DFT results

Formula, Space group, Method, Surface energy [J/m²]
Ti4Os5Ge(010) surface, "C2/m, No. 12", r2SCAN, 2.95
Zr30In5BBi18(10-11) surface, "P-31m, No. 162", r2SCAN, 1.19